Simulation summary

Cu(111) (clean surface), (1-ethyl-1,4-cyclohexadiene)(ethylbenzene)ruthenium adsorbed on a full inhibitor layer of aniline (bound by aniline → C6H6N* + ½ H2; 5.4 per nm²), less one molecule per cell,, 1.48 nm² cell by r2SCAN+rVV10 -> closest Ru···H contact, Ru of the molecule to H of an inhibitor 3.14 Å, height of the precursor's Ru relative to the undisturbed layer's topmost non-H atom 3.3 Å, Bader charge of the adsorbate 0.06 e